Simulation summary

r²SCAN gives Na₅GaGe₂ [No. 11] a density of 2.61 g/cm³, an energy above competing phases of -33 meV/atom and a cohesive energy of 2.19 eV/atom. r²SCAN gives La₂ZnO₄ [No. 64] a density of 6.88 g/cm³, an energy above competing phases of 57 meV/atom and a cohesive energy of 6.00 eV/atom. r²SCAN+rVV10 predicts that B2 FeCo has a density of 8.45 g/cm³, an energy above competing phases of -21 meV/atom, a cohesive energy of 5.17 eV/atom and a states at Fermi level of 0.32 per eV per atom. In experiments on it, the density is 8.23 g/cm³ (wairauite, calculated from X-ray cell). r²SCAN+U predicts that Mn₃Ga₂O₈ [No. 12] has a density of 5.19 g/cm³ and an energy above competing phases of 71 meV/atom. r²SCAN predicts that Mg₃MnRh₄ [No. 47] has a density of 7.74 g/cm³, an energy above competing phases of 2 meV/atom, a cohesive energy of 4.24 eV/atom and a states at Fermi level of 0.50 per eV per atom. r²SCAN gives ZnBe₃Te₄ [No. 121] a density of 5.21 g/cm³ and a cohesive energy of 3.22 eV/atom. r²SCAN predicts that SrSn3S4 [Pm] has a density of 4.65 g/cm³, an energy above competing phases of 36 meV/atom and a cohesive energy of 3.85 eV/atom. r²SCAN+U predicts that Ca₄MnTiO₈ [No. 65] has a density of 3.89 g/cm³ and an energy above competing phases of 14 meV/atom. r²SCAN predicts that Nb₂Co₃Ge [No. 194] has a density of 8.82 g/cm³, an energy above competing phases of 53 meV/atom, a cohesive energy of 5.40 eV/atom and a states at Fermi level of 0.63 per eV per atom. r²SCAN+rVV10 predicts that PbTe₃ [No. 123] has a density of 7.40 g/cm³, an energy above competing phases of 63 meV/atom, a cohesive energy of 2.84 eV/atom and a states at Fermi level of 0.34 per eV per atom. r²SCAN predicts that Mn₃GeC [No. 221] has a density of 6.48 g/cm³, an energy above competing phases of 53 meV/atom, a cohesive energy of 4.33 eV/atom and a states at Fermi level of 0.67 per eV per atom. r²SCAN predicts that YOs₂SiC [No. 63] has a density of 11.16 g/cm³, an energy above competing phases of -27 meV/atom, a cohesive energy of 7.12 eV/atom and a states at Fermi level of 0.41 per eV per atom. r²SCAN gives MnVO₃-II a density of 5.21 g/cm³, an energy above competing phases of 53 meV/atom and a cohesive energy of 5.64 eV/atom. GGA-PBEsol gives Zr₂AlN MAX phase a density of 5.77 g/cm³, an energy above competing phases of 26 meV/atom and a states at Fermi level of 0.39 per eV per atom. r²SCAN predicts that ZrVC₂ [No. 166] has a density of 6.34 g/cm³, an energy above competing phases of 147 meV/atom, a cohesive energy of 7.05 eV/atom and a states at Fermi level of 0.43 per eV per atom. r²SCAN predicts that Rb3LaF6 [P21/c] has a density of 3.80 g/cm³, an energy above competing phases of 44 meV/atom and a cohesive energy of 4.65 eV/atom. r²SCAN gives Ca4Ti3SnSi4O20 [P-1] a density of 3.79 g/cm³, an energy above competing phases of 1 meV/atom and a cohesive energy of 6.34 eV/atom. r²SCAN gives Na₂In₃Ge [No. 8] a density of 4.95 g/cm³, an energy above competing phases of 25 meV/atom, a cohesive energy of 2.41 eV/atom and a states at Fermi level of 0.26 per eV per atom. r²SCAN gives Ti6N [P-31m] a density of 4.64 g/cm³, an energy above competing phases of 21 meV/atom, a cohesive energy of 5.29 eV/atom and a states at Fermi level of 0.75 per eV per atom. r²SCAN predicts that Pd₁₄AlSn [No. 123] has a density of 11.25 g/cm³, an energy above competing phases of 20 meV/atom, a cohesive energy of 4.31 eV/atom and a states at Fermi level of 0.87 per eV per atom. r²SCAN+rVV10 predicts that Sc₃Te₂S₂ [No. 12] has a density of 4.58 g/cm³, an energy above competing phases of 49 meV/atom, a cohesive energy of 5.19 eV/atom and a states at Fermi level of 0.29 per eV per atom. r²SCAN gives Li₂Ni₃Zn₄ [No. 164] a density of 6.89 g/cm³, an energy above competing phases of 18 meV/atom, a cohesive energy of 2.76 eV/atom and a states at Fermi level of 0.44 per eV per atom. r²SCAN+rVV10 predicts that ZrOTe [No. 129] has a density of 6.50 g/cm³, an energy above competing phases of 23 meV/atom and a cohesive energy of 6.16 eV/atom. r²SCAN gives Cu2NiO3 [Pmmn] a density of 6.63 g/cm³, an energy above competing phases of 44 meV/atom and a cohesive energy of 4.35 eV/atom.